Computed values

normal spinel magnesium thioindate was studied in DFT (r2SCAN), where its DOS effective mass of electrons m$_{de}$ equals 0.84 m_0, its electron effective mass in the lightest direction equals 0.40 m_0, its effective electron mass m$_{n}$* in the direction of largest mass equals 0.40 m_0, its energy of the next band above the CBM at the same k-point, relative to the CBM equals 0.00 eV, its DOS effective mass m$_{d}$* for holes equals 6.40 m_0 and its minimum eigenvalue of the hole effective-mass tensor equals 1.95 m_0.
Within hybrid DFT (HSE06), SnAs$_{2}$O$_{6}$ (space group P$\bar{3}$1m) is found to have a net magnetic moment μ of 0.00 μB/atom.
Within DFT (r2SCAN), Zr$_{3}$O$_{4}$F$_{4}$ (space group P$\bar{6}$) (remark: without LO-TO splitting) is found to have a highest Γ-point phonon frequency of 810 cm^-1.
Ba$_{2}$Bi$_{2}$O$_{5}$ (barium bismuth oxide) (space group P2$_{1}$/c) was studied in DFT (r2SCAN), where its E$_{form}$ equals -2.09 eV per atom.